We ran HSE06 on the tetragonal polymorph of HfO₂ (P42/nmc) with carbon replacing 6.25% of the host cations (fully relaxed, single Hf₃₀C₂O₆₄ SQS) (remark: not checked against measurements; the tetragonal cell is distorted, and is tetragonal only on average; the cell is held, and may deform if free) and found that its mean optical dielectric constant is 4.30.
When 12.5 cat.% La-doped ZrO₂ in the m-phase (P21/c) with 3.12% of its O sites vacant for charge balance and the dopants progressively filling adjoining cation layers perpendicular to the b direction of the ferroelectric cell (relaxed lattice, Zr₂₈La₄O₆₂ simulation cell) is calculated with r2SCAN (remark: not checked against measurements), the mean optical dielectric constant is 4.77.
We ran PBEsol on polar orthorhombic (Pca21) Hf0.25Zr0.75O2 with Y on 12.5% of the cation sites and compensating vacancies on 3.12% of the O sites (stress-free, one quasi-random Zr21Hf7Y4O62 cell) (remark: not checked against measurements; a more distorted form of the stress-free polar phase is lower) and found that its mean optical dielectric constant is 5.23.
We ran r2SCAN on monoclinic (P21/c) Hf0.5Zr0.5O2 with Y on 3.12% of the cation sites and Ta on 3.12% of the cation sites (stress-free, one quasi-random Hf15Zr15YTaO64 cell) (remark: not checked against measurements) and found that its mean optical dielectric constant is 4.71.
We ran r2SCAN on polar o-HfO₂ (Pca21) with 12.5% La on the cation sublattice in adjacent-site clusters and 3.12% compensating vacancies on the O sublattice (relaxed lattice, Hf₂₈La₄O₆₂ simulation cell) (remark: not checked against measurements; the polar phase is strongly distorted) and found that its mean optical dielectric constant is 4.62.
We ran r²SCAN+rVV10 on polar Pca2₁ Hf₀.₅Zr₀.₅O₂ containing La on 18.8% of cation sites together with compensating O-site vacancies on 4.69% of O sites (fully relaxed, single Hf₁₃Zr₁₃La₆O₆₁ SQS) (remark: not checked against measurements; the polar phase is strongly distorted) and found that its mean optical dielectric constant is 4.77.
We ran r2SCAN on Mn-doped monoclinic HfO₂ (P21/c) with Mn on 6.25% of cation sites and charge-compensating vacancies on 3.12% of O sites (fully relaxed, single Hf₃₀Mn₂O₆₂ SQS) (remark: not checked against measurements) and found that its mean optical dielectric constant is 4.51.
When (Ga, Ta) co-doped monoclinic ZrO₂ (P21/c) with 6.25% Ga and 6.25% Ta on the cation sites (fully relaxed, single Zr₂₈Ga₂Ta₂O₆₄ SQS) is calculated with PBEsol (remark: not checked against measurements), the mean optical dielectric constant is 5.32.
We ran r2SCAN on monoclinic (P21/c) Hf0.5Zr0.5O2 with La on 6.25% of the cation sites and P on 6.25% of the cation sites (stress-free, one quasi-random Hf14Zr14La2P2O64 cell) (remark: not checked against measurements) and found that its mean optical dielectric constant is 4.52.
We ran PBEsol on tetragonal P42/nmc Hf₀.₅Zr₀.₅O₂ with Mg substituting 3.12% of the cation sites and charge-compensating vacancies on 1.56% of the O sites (film constrained in plane to the (111) net of the polar phase, biaxially strained by +2%, own lowest-energy orientation, alloy modeled by one Zr₁₆Hf₁₅MgO₆₃ SQS) (remark: not checked against measurements; the tetragonal cell is distorted, and is tetragonal only on average) and found that its mean optical dielectric constant is 5.23.
When tetragonal (P42/nmc) ZrO2 with Al on 6.25% of the cation sites and Ta on 6.25% of the cation sites (stress-free, one quasi-random Zr28Al2Ta2O64 cell) is calculated with r2SCAN (remark: not checked against measurements; the tetragonal cell is distorted, and is tetragonal only on average; the cell is held, and may deform if free), the mean optical dielectric constant is 4.95.
We ran LDA on (Sc, Nb) co-doped monoclinic HfO₂ (P21/c) with 12.5% Sc and 12.5% Nb on the cation sites (fully relaxed, single Hf₂₄Sc₄Nb₄O₆₄ SQS) (remark: not checked against measurements) and found that its mean optical dielectric constant is 5.25.
We ran r²SCAN+rVV10 on monoclinic P21/c ZrO₂ doped with 3.12% Te on the cation sites (fully relaxed, single Zr₃₁TeO₆₄ SQS) (remark: not checked against measurements) and found that its mean optical dielectric constant is 4.95.
We ran r²SCAN+rVV10 on tetragonal Hf₀.₇₅Zr₀.₂₅O₂ (P42/nmc) whose O sites are 4.69% vacant, uncompensated (fully relaxed, single Hf₂₄Zr₈O₆₁ SQS) (remark: not checked against measurements) and found that its mean optical dielectric constant is 5.48.
We ran HSE06 on HfO₂ in the tetragonal P42/nmc phase with 3.12% anion-site N substitution and compensating vacancies on 1.56% of the O sites (relaxed lattice, Hf₃₂O₆₁N₂ simulation cell) (remark: not checked against measurements; the tetragonal cell is distorted, and is tetragonal only on average) and found that its mean optical dielectric constant is 4.52.
When the tetragonal P42/nmc phase of HfO₂ with Gd (12.5% of cation sites) and Ge (6.25% of cation sites), charge-balanced by vacancies on 3.12% of the O sublattice (fully relaxed, single Hf₂₆Gd₄Ge₂O₆₂ SQS) is calculated with PBEsol (remark: not checked against measurements; the tetragonal cell is distorted, and is tetragonal only on average), the mean optical dielectric constant is 5.02.
When tetragonal Hf₀.₇₅Zr₀.₂₅O₂ (P42/nmc) whose O sites are 1.56% vacant, uncompensated (fully relaxed, single Hf₂₄Zr₈O₆₃ SQS) is calculated with PBEsol (remark: not checked against measurements), the mean optical dielectric constant is 5.48.
We ran PBEsol on monoclinic (P21/c) Hf0.5Zr0.5O2 with Sc on 6.25% of the cation sites and Ta on 6.25% of the cation sites (stress-free, one quasi-random Hf14Zr14Sc2Ta2O64 cell) (remark: not checked against measurements) and found that its mean optical dielectric constant is 5.18.
We ran LDA on tetragonal P42/nmc Hf₀.₅Zr₀.₅O₂ with Y substituting 6.25% of the cation sites and charge-compensating vacancies on 1.56% of the O sites (film constrained in plane to the (111) net of the polar phase, biaxially strained by +3%, own lowest-energy orientation, alloy modeled by one Hf₁₅Zr₁₅Y₂O₆₃ SQS) (remark: not checked against measurements; the tetragonal cell is distorted, and is tetragonal only on average) and found that its mean optical dielectric constant is 5.21.
We ran r²SCAN+rVV10 on HfO₂:(Y,Ta) in the polar Pca2₁ phase, on 6.25% and 6.25% of cation sites respectively (fully relaxed, single Hf₂₈Y₂Ta₂O₆₄ SQS) (remark: not checked against measurements) and found that its mean optical dielectric constant is 4.76.
When tetragonal P42/nmc ZrO₂ with Ba substituting 3.12% of the cation sites and charge-compensating vacancies on 1.56% of the O sites (film constrained in plane to the (111) net of the polar phase, biaxially strained by -2%, own lowest-energy orientation, alloy modeled by one Zr₃₁BaO₆₃ SQS) is calculated with r2SCAN (remark: not checked against measurements; the tetragonal cell is distorted, and is tetragonal only on average), the mean optical dielectric constant is 4.93.
We ran LDA on m-Hf₀.₅Zr₀.₅O₂ (space group P21/c) with substitutional La at 6.25% and Ce at 3.12% of cation sites plus charge-compensating vacancies at 1.56% of O sites (fully relaxed, single Zr₁₅Hf₁₄La₂CeO₆₃ SQS) (remark: not checked against measurements) and found that its mean optical dielectric constant is 5.24.
We ran r2SCAN on tetragonal P42/nmc ZrO₂ with Gd substituting 6.25% of the cation sites and charge-compensating vacancies on 1.56% of the O sites (film constrained in plane to the (111) net of the polar phase, biaxially strained by 0%, own lowest-energy orientation, alloy modeled by one Zr₃₀Gd₂O₆₃ SQS) (remark: not checked against measurements) and found that its mean optical dielectric constant is 5.01.
When polar orthorhombic (Pca21) Hf₀.₅Zr₀.₅O₂ with Ce on 3.12% of the cation sites (fully relaxed, single Zr₁₆Hf₁₅CeO₆₄ SQS) is calculated with LDA (remark: not checked against measurements), the mean optical dielectric constant is 5.42.
When the tetragonal P42/nmc phase of Hf₀.₅Zr₀.₅O₂ with Y (6.25% of cation sites) and Ti (3.12% of cation sites), charge-balanced by vacancies on 1.56% of the O sublattice (fully relaxed, single Zr₁₅Hf₁₄Y₂TiO₆₃ SQS) is calculated with r2SCAN (remark: not checked against measurements), the mean optical dielectric constant is 4.88.
When monoclinic (P21/c) Hf0.5Zr0.5O2 with Sm on 12.5% of the cation sites and compensating vacancies on 3.12% of the O sites (stress-free, one quasi-random Hf14Zr14Sm4O62 cell) is calculated with r²SCAN+rVV10 (remark: not checked against measurements), the mean optical dielectric constant is 4.63.
We ran r²SCAN+rVV10 on tetragonal P42/nmc ZrO₂ with Cd substituting 3.12% of the cation sites and charge-compensating vacancies on 1.56% of the O sites (fully relaxed, single Zr₃₁CdO₆₃ SQS) (remark: not checked against measurements) and found that its mean optical dielectric constant is 5.07.
When tetragonal P42/nmc ZrO₂ with Al substituting 6.25% of the cation sites and charge-compensating vacancies on 1.56% of the O sites (film constrained in plane to the (001) net of the polar phase, biaxially strained by +1%, own lowest-energy orientation, alloy modeled by one Zr₃₀Al₂O₆₃ SQS) is calculated with LDA (remark: not checked against measurements; the tetragonal cell is distorted, and is tetragonal only on average), the mean optical dielectric constant is 5.33.
When m-ZrO₂ (space group P21/c) with substitutional Gd at 3.12% and Sc at 3.12% of cation sites plus charge-compensating vacancies at 1.56% of O sites (fully relaxed, single Zr₃₀GdScO₆₃ SQS) is calculated with PBEsol (remark: not checked against measurements), the mean optical dielectric constant is 5.23.
When polar orthorhombic (Pca21) Hf₀.₅Zr₀.₅O₂ with Ge on 3.12% of the cation sites (fully relaxed, single Zr₁₆Hf₁₅GeO₆₄ SQS) is calculated with r2SCAN (remark: not checked against measurements), the mean optical dielectric constant is 4.86.
We ran r2SCAN on the P42/nmc tetragonal modification of HfO₂ (epitaxial constraint: polar phase (011), biaxial strain 0%, orientation chosen by lowest energy for this phase) (remark: not checked against measurements) and found that its mean optical dielectric constant is 4.72.
When (Y, Ta)-codoped t-ZrO₂ (P42/nmc) with dopants on 6.25% and 6.25% of cation sites, respectively (fully relaxed, single Zr₂₈Y₂Ta₂O₆₄ SQS) is calculated with r²SCAN+rVV10 (remark: not checked against measurements), the mean optical dielectric constant is 5.06.